Simulation summary

[LAK on r²SCAN geometries] Ga₂O₃ (amorphous), Ga atom (bonded to 4 O; 3.69 Å from the defect) at interstitial H (charge +1; as a hydroxyl; nearest metals Ga at 2.5 Å, Ga at 2.5 Å, Ga at 2.8 Å, Ga at 2.9 Å and Ga at 3.2 Å) (remark: such values missed their lab check; a learned potential made the glass; includes a lasting rearrangement of the glass): ⁷¹Ga quadrupolar coupling constant C_Q = 18.8 MHz